{"formula": "InGaZnO4 (amorphous, low density, 4.75 g/cm³)", "case": "O atom (neighbours Ga at 1.86 Å (which has 4 O), Ga at 1.95 Å (4 O), In at 2.05 Å (5 O)), sample 1, generated by quenching, no defect introduced, smeared by 1 eV, energy axis anchored to the peak position measured for ZnO", "xc": "r2SCAN with a full core hole", "remark": "such values missed their lab check; a learned potential made the glass", "oxygen K-edge photoabsorption onset (defined by σ reaching 0.25 Mb) [eV]": 531.96, "spectral centroid E_c of the oxygen K-edge absorption in the range 528 to 548 eV [eV]": 538.53, "E_peak (O K-edge XAS, peak 1 of 2) [eV]": 534.6, "energy of the 2nd of 2 peaks in the O K-edge XANES [eV]": 538.4}
{"formula": "Ga_Cu in Cu(100) (site depth 3.6 Å)", "xc": "BEEF-vdW on rescaled rev-vdW-DF2 geometries", "remark": "the same calculation in rev-vdW-DF2 missed its lab check on pure metals", "ΔE_sub (Ga from GaH3(g) − 3/2 H2(g), Cu to Cu(s)) [eV]": -1.72, "segregation energy E_seg with respect to the same type of site at a depth of 5.4 Å (negative if this site is favoured) [eV]": 0.01}